DFT results

According to r2SCAN molecular dynamics, one impact of a neutral 50 eV Ar atom on (100)-oriented Si slab with a 2×1 reconstruction and every dimer atom singly terminated by Cl (incident at 55° from the normal, on a line that passes 0.91 Å from Cl 1.9 Å above the top and 1.65 Å from Si 1.2 Å below the top, slab at 0 K, depths below the host's highest atom, negative above it) (remark: one trajectory, not a mean) has a projectile nearest-neighbour distance after 25.9 fs of 2.50 angstrom, a projectile nearest-neighbour distance after 30.2 fs of 1.94 angstrom, a projectile nearest-neighbour distance after 37 fs of 1.51 angstrom, a projectile nearest-neighbour distance after 70.9 fs of 2.07 angstrom, a projectile nearest-neighbour distance after 131.6 fs of 2.61 angstrom and a projectile nearest-neighbour distance after 210.2 fs of 2.89 angstrom.